Computed values

hydroxylated bixbyite Y2O3(111), with 3.1 bridging OH per nm², surface Y atom (bonded to 6 O; 1.6 Å below the surface's top heavy atom; one of 13 alike) | r2SCAN+rVV10 | d_min(Y–O): 2.23 Å | longest Y–O bond length: 2.80 Å